r²SCAN run on tetragonal MgAu₄ (space group I4/m), (121) slab finished: vacuum work function = 4.74 eV
r2SCAN+rVV10 run on GaHfTe (space group P4/nmm), (001) surface finished: vacuum work function = 4.99 eV
PBE run on tetragonal LiCaHf₂Sn₂ (space group P4̄m2), (111) slab finished: vacuum work function = 3.40 eV
r²SCAN run on 4H hexagonal silver, (101̄1) slab finished: vacuum work function = 4.30 eV; vs experimental value: Ag (Fm-3m): work function = 4.3 eV (bulk)
PBE run on cubic CeTh₃ (space group Pm3̄m), (221) slab finished: vacuum work function = 3.23 eV
r²SCAN run on orthorhombic PaSi (space group Cmcm), (010) slab finished: vacuum work function = 2.68 eV
PBE run on tetragonal lutetium monosilicide (space group I4₁/amd), (001) slab finished: vacuum work function = 2.64 eV
r²SCAN run on Hf5N6 (space group R-3m), (0001) surface finished: vacuum work function = 5.72 eV
PBE run on CaBi2 (space group Cmcm), (130) surface finished: vacuum work function = 3.58 eV
r²SCAN run on cubic LaAuBi (space group F4̄3m), (110) slab finished: vacuum work function = 3.78 eV
r²SCAN run on MgPt2Sb (space group Fm-3m), (110) surface finished: vacuum work function = 4.36 eV
PBE run on CsCl-type PdBe, (100) slab finished: vacuum work function = 4.41 eV